Simulation summary

Task: estimate the DFT-PBEsol result for Ni₃Ge₂ (P6̄m2, #187).
Answer: wavenumber of the lowest-lying optical phonon at the Brillouin zone centre (negative if imaginary) 95.31 cm⁻¹

Task: estimate the PET-OMat-S+D3(BJ) (machine-learned potential) result for In2PBr (Pmn21).
Answer: wavenumber of the lowest-lying optical phonon at the Brillouin zone centre (negative if imaginary) 24.81 cm⁻¹

Task: estimate the PBE+D3(BJ) result for MoReS₄ (Pm, #6).
Answer: wavenumber of the lowest-lying optical phonon at the Brillouin zone centre (negative if imaginary) 133.0 cm⁻¹

Task: estimate the PET-OMat-S (machine-learned potential) result for IrCoSi₂ (P2₁, #4).
Answer: wavenumber of the lowest-lying optical phonon at the Brillouin zone centre (negative if imaginary) 87.55 cm⁻¹

Q: What does PET-MAD-S 1.6 (machine-learned potential) give for Si₉C (R3m, #160)?
A: The wavenumber of the lowest-lying optical phonon at the Brillouin zone centre (negative if imaginary) is 89.08 cm⁻¹.

Q: What does PBE+D3(BJ) give for Mg₂ClBr₃ (P2/m, #10)?
A: The wavenumber of the lowest-lying optical phonon at the Brillouin zone centre (negative if imaginary) is 50.53 cm⁻¹, the average ε∞ is 3.276 and the direction-averaged n(0) is 1.810.

Task: estimate the DFT-r2SCAN result for hafnium germanate (Cmmm, #65).
Answer: wavenumber of the lowest-lying optical phonon at the Brillouin zone centre (negative if imaginary) 137.9 cm⁻¹

Q: What does PET-MAD-S 1.6+D3(BJ) (machine-learned potential) give for SnPtS₄ (P2/m, #10)?
A: The wavenumber of the lowest-lying optical phonon at the Brillouin zone centre (negative if imaginary) is 101.7 cm⁻¹.

Task: estimate the DFT-PBE result for WSiC₂ (R3m, #160).
Answer: wavenumber of the lowest-lying optical phonon at the Brillouin zone centre (negative if imaginary) 136.4 cm⁻¹

Q: What does DFT-PBE give for InGaAlP₃ (Imm2, #44)?
A: The wavenumber of the lowest-lying optical phonon at the Brillouin zone centre (negative if imaginary) is 75.00 cm⁻¹, the average ε∞ is 10.00 and the direction-averaged n(0) is 3.162.

Q: What does MACE-MPA-0 (machine-learned potential) give for Ba₂Mg (I4/mcm, #140)?
A: The wavenumber of the lowest-lying optical phonon at the Brillouin zone centre (negative if imaginary) is -35.41 cm⁻¹.

Q: What does PET-OMAD-S (machine-learned potential) give for HfZrN₂ (Pmmn, #59)?
A: The wavenumber of the lowest-lying optical phonon at the Brillouin zone centre (negative if imaginary) is 132.0 cm⁻¹.

Task: estimate the EAM (force field) result for CoNiCu (P3m1, #156).
Answer: wavenumber of the lowest-lying optical phonon at the Brillouin zone centre (negative if imaginary) 108.1 cm⁻¹

Q: What does DFT-PBE give for Ta₄NbC₅ (C2/m, #12)?
A: The wavenumber of the lowest-lying optical phonon at the Brillouin zone centre (negative if imaginary) is 99.53 cm⁻¹.

Q: What does DFT-PBEsol give for PdNiSi (Amm2)?
A: The wavenumber of the lowest-lying optical phonon at the Brillouin zone centre (negative if imaginary) is 73.88 cm⁻¹.

Task: estimate the PET-OMat-S+D3(BJ) (machine-learned potential) result for Hf₃SSe₅ (Cm, #8).
Answer: wavenumber of the lowest-lying optical phonon at the Brillouin zone centre (negative if imaginary) 56.52 cm⁻¹

Q: What does PET-OMAD-S (machine-learned potential) give for Ta₂NbC₃ (Immm, #71)?
A: The wavenumber of the lowest-lying optical phonon at the Brillouin zone centre (negative if imaginary) is 90.78 cm⁻¹.

Task: estimate the DFT-PBEsol result for Ca₂Y₂CAs₂ (P6̄m2, #187).
Answer: wavenumber of the lowest-lying optical phonon at the Brillouin zone centre (negative if imaginary) 76.91 cm⁻¹

Task: estimate the PET-OMat-S (machine-learned potential) result for LiZrSiP (P4/nmm).
Answer: wavenumber of the lowest-lying optical phonon at the Brillouin zone centre (negative if imaginary) 121.0 cm⁻¹

Q: What does PET-OMat-S (machine-learned potential) give for CoAg (P6̄m2, #187)?
A: The wavenumber of the lowest-lying optical phonon at the Brillouin zone centre (negative if imaginary) is 84.71 cm⁻¹.

Q: What does PET-OMat-S (machine-learned potential) give for ZrTi₅N₆ (C2/m, #12)?
A: The wavenumber of the lowest-lying optical phonon at the Brillouin zone centre (negative if imaginary) is 141.5 cm⁻¹.

Task: estimate the PET-OMAD-S (machine-learned potential) result for Zr3WRu2Si3 (Amm2).
Answer: wavenumber of the lowest-lying optical phonon at the Brillouin zone centre (negative if imaginary) 122.6 cm⁻¹

Q: What does Stillinger-Weber (force field) give for Cd2HgSSe2 (Imm2)?
A: The wavenumber of the lowest-lying optical phonon at the Brillouin zone centre (negative if imaginary) is 69.99 cm⁻¹.

Task: estimate the DFT-PBEsol result for Pb5S4Se (R-3m).
Answer: wavenumber of the lowest-lying optical phonon at the Brillouin zone centre (negative if imaginary) 33.45 cm⁻¹